## MgZrN<sub>2</sub> in P3m1, trigonal
PET-MAD-S 1.6 (machine-learned potential) results
minimum optical phonon frequency ω<sub>min</sub> at the Γ point (imaginary modes negative): 153.2 1/cm